Computed values

BiGaO3 (space group Cmc21) | DFT (r2SCAN) | E_form: -1.7 eV atom⁻¹
BeSi5C4N2 (space group P-4m2) | DFT (r2SCAN) | E_form: -0.6 eV atom⁻¹
Sr2LaO3 (space group P-3m1) | DFT (r2SCAN) | E_form: -3.0 eV atom⁻¹
Si8Sb6As8Te9 (space group P312) | r2SCAN+D4 | E_form: -0.1 eV atom⁻¹
Zn6Mn5Ge3N14 (space group P1) | DFT (r2SCAN) | E_form: -0.2 eV atom⁻¹
Ti4TaN5 (space group P63/mmc) | DFT (r2SCAN) | E_form: -1.8 eV atom⁻¹
YCu3Sc2S6 (space group P31m) | DFT (r2SCAN) | E_form: -1.5 eV atom⁻¹
Pd2PtZnAl2 (space group Pmc21) | DFT (r2SCAN) | E_form: -0.8 eV atom⁻¹